{"compound": "atomic H adsorbed on Si-terminated PtSi(011) (axes b < a < c) precovered with 5.7 F per nm²", "system": "1.58 nm² cell", "method": "rev-vdW-DF2", "remark": "the surface itself rearranges; the layer rearranges into a lower form than its reference; an adsorbed state may be short-lived", "smallest bond length between H of the adsorbate and Pt of the surface [Å]": 1.62}